Computed values

| Compound | Symmetry | Case | Functional | Remark | Result |
|---|---|---|---|---|---|
| tetragonal HfZr$_{3}$VN$_{5}$ | I4mm | neutral zirconium vacancy (site 2 of 3), 50-atom simulation cell | HSE06 hybrid DFT | not the ground state | cell spin magnetic moment 12.88 μ_B; maximum local spin moment 2.136 μ_B |
| RbK2Bi | P-6m2 | - | HISS+SOC | doubtful: the gap is so narrow that the bands may be crossed or inverted | calculated smallest valence-to-conduction band gap at the same k-point 0.112 eV |
| BaCaLa2Rh | P2/m | Sc substituting for Ca, 1 in 6 | HSE06 hybrid DFT | - | energy of substitution 0.2 eV |
| orthorhombic Mn$_{3}$VCr$_{3}$Ru | Pmmm | - | OFR2 | doubtful | enthalpy of formation 0.0 eV/atom |
| Mg2SeTe | Cm | Sb substituting for Se (site 2 of 2), 1 in 12 | HSE06 hybrid DFT | - | energy of substitution 3.2 eV |
| tetragonal Pt$_{9}$AgCu$_{2}$ | P4/mmm | substitutional lead on the silver site, substitution level 1/4 | SOGGA | - | D(E) averaged from about 0.4 eV below to about 0.4 eV above E$_{F}$ 0.886 states/eV per atom |
| tetragonal ScTiO | P4/nmm | neutral scandium vacancy, 24-atom simulation cell | v2-sregTM | - | D(E) averaged from about 0.4 eV below to about 0.4 eV above E$_{F}$ 0.680 states/eV per atom |
| trigonal arsenic (As) | P-3m1 | - | HSE06+D3(BJ) | - | D(E) averaged from about 0.2 eV below to about 0.2 eV above E$_{F}$ 0.074 states/eV per atom |
| In4Al3P4As3 | Cm | Ge substituting for P (site 3 of 4), 1 in 12 | r2SCAN meta-GGA | - | energy of substitution 1.9 eV |
| tetragonal Zr$_{3}$Co$_{2}$Au | P4/mmm | - | HSE12s | - | spin polarization P close to the Fermi level 29.06 %; maximum local spin moment 1.927 μ_B |
| trigonal CaIrSn | P31m | substitutional indium on the tin site, substitution level 1/9 | r²SCAN+D3(BJ)+SOC | - | D(E) averaged from about 0.4 eV below to about 0.4 eV above E$_{F}$ 0.486 states/eV per atom |
| rhombohedral ZnAl$_{2}$SnO$_{6}$ | R3 | neutral zinc-on-aluminum antisite defect (site 2 of 2), 40-atom host supercell, chemical potentials taken from the elemental phases | HSE06 hybrid DFT | doubtful: it includes the strain energy of another functional's geometry | formation energy 6.9 eV |
| hexagonal Y$_{6}$NiSi$_{2}$ | P-62m | - | DFT (PBEsol) | - | average volume per atom 24 Å³/atom |
| orthorhombic ZrNiBi | Cmcm | - | OFR2 | - | D(E) averaged from about 0.2 eV below to about 0.2 eV above E$_{F}$ 0.589 states/eV per atom |
| monoclinic CsPdBr$_{3}$ | C2/m | (010) facet, t$_{film}$ = 21.4 Å | HSE06 hybrid DFT | - | calculated smallest valence-to-conduction band gap at the same k-point 2.759 eV |
| InAl2Sb3 | C2 | (100) surface, 13.3 Å film | DFT (PBEsol) | - | ionization energy 4.7 eV |
| Zn4S3Se | P63mc | - | r2SCAN meta-GGA | - | lattice parameter a 3.857 Å; c lattice constant 25.25 Å |
| tetragonal CuPN$_{2}$ | I-42d | - | r²SCAN0 | - | calculated widest band gap in the vicinity of the Fermi level 4.359 eV; calculated gap between the highest occupied and lowest unoccupied levels 4.359 eV |
| rhombohedral TiNb$_{2}$Mo$_{4}$Al | R-3m | substitutional rhenium on the molybdenum site (14-fold site), substitution level 1/16 | r2SCAN meta-GGA | - | D(E) averaged from about 0.4 eV below to about 0.4 eV above E$_{F}$ 0.903 states/eV per atom |
| tetragonal Zr$_{4}$Al | I4/m | (110) facet, t$_{film}$ = 14.9 Å | DFT (PBEsol) | - | surface formation energy 2.1 J/m2 |
| triclinic Zn$_{8}$InGa$_{3}$Mg$_{4}$ | P-1 | - | N12 | doubtful: it includes the strain energy of another functional's geometry | enthalpy of formation 0.0 eV/atom |
| MgTaPd6 | P4/mmm | In substituting for Mg, 1 in 4 | HSE06 hybrid DFT | - | energy of substitution -0.1 eV |
| tetragonal CaPt$_{4}$Si$_{2}$ | P4$_{2}$/mnm | neutral platinum vacancy, 28-atom host supercell, chemical potentials taken from the elemental phases | OFR2 | doubtful: it includes the strain energy of another functional's geometry | formation energy 1.6 eV |
| Hg3SeTe2 | Imm2 | Au substituting for Hg (next to 2 Se and 2 Te), 1 in 15 | r2SCAN meta-GGA | - | energy of substitution 0.9 eV |
| Nb2NiSi2 | Immm | V substituting for Nb, 25% V | PBEsol+DMFT | - | highest long-lived on-site d-electron moment in the paramagnetic (PM) phase 0.203 μ_B; largest equal-time local magnetic moment of any d shell 1.906 μ_B |
| tetragonal YSc$_{4}$Pd$_{5}$ | P4/mmm | (110) facet, t$_{film}$ = 9.4 Å | BEEF-vdW | - | calculated bandgap 0.0 eV |
| orthorhombic KSnH | Ama2 | (100) facet, t$_{film}$ = 14.0 Å | TASK | - | electron affinity χ 2.2 eV |
| CaZrP | P4/nmm | (100) surface, 14.4 Å film | r2SCAN meta-GGA | - | work function φ 3.5 eV |
| ScRh3B4 | P63/m | Y substituting for Sc, 1 in 4 | r2SCAN meta-GGA | - | D(E) averaged from about 0.4 eV below to about 0.4 eV above E$_{F}$ 0.172 states/eV per atom |
| orthorhombic Nb$_{14}$RuPt | Cmmm | neutral niobium vacancy (site 6 of 6), 32-atom host supercell, chemical potentials taken from the elemental phases | HSE06 hybrid DFT | doubtful: it includes the strain energy of another functional's geometry | formation energy 3.5 eV |
| half-Heusler MgNiSb | - | substitutional silver on the magnesium site, substitution level 1/8 | r2SCAN meta-GGA | - | lattice parameter a 6.034 Å; average bond length at the dopant site (4 nearest neighbors) 2.627 Å; change in cell volume per atom 0.052 % |
| GeSi3C3Sn | P3m1 | neutral Sn vacancy (site 1 of 2), 48-atom cell, from the pure elements | HSE06 hybrid DFT | doubtful: it includes the strain energy of another functional's geometry | formation energy 4.5 eV |